Simulation summary

glassy As–Sb–Te (30 at.% As, 20 at.% Sb and 50 at.% Te) / r2SCAN with HSE06's shift (remark: a learned potential made the glass) / optical constant n at 1550 nm 4.848
amorphous Si19Ge10Se54Te17 / r2SCAN with HSE06's shift (remark: a learned potential made the glass) / optical constant n at 1550 nm 2.477